crystal & theory & remark & result \\
\hline
Ag(001) on GeO2(101) (rutile structure) & r2SCAN+rVV10 & this method failed a lab check: a work of adhesion's change between two substrates & work of separation 1.19 J/m^2; work of adhesion (lesser of the work of separation and twice the metal surface energy) 1.19 J/m^2; contact angle 95 degrees \\
Cmcm NbB(111) on P-3m1 La2O2Se(0001) & r2SCAN+rVV10 with HSE06 band edges & this method failed a lab check: a barrier's change between two metals on one substrate & electron barrier height 1.05 eV; hole barrier height 2.21 eV \\
rutile RuO2(100) deposited on tetragonal WO3(001) & r2SCAN+rVV10 & - & smallest cross-interface atomic separation 1.90 Å; interface dipole barrier -0.89 eV \\
cubic ZnS(110)/cubic Si(110) heterostructure & hybrid DFT (HSE06) & this method missed its lab check & conduction band offset ΔE_c (positive if lower in Si) 0.62 eV \\